Computed values

H interstitial near SiO2 on polar-face 4H-SiC, 4.1 Å into the amorphous SiO2 from interface 2, the C face, (000-1), of 4H-SiC against SiO2, bonded to 1 O at charge +1, bonded to 1 Si at charge -1 by HISS (remark: one site in one model; a metastable level in HSE06; the same calculation in HSE06 missed its lab check) => ε(0/-1) − E_VBM, 4H-SiC 2.61 eV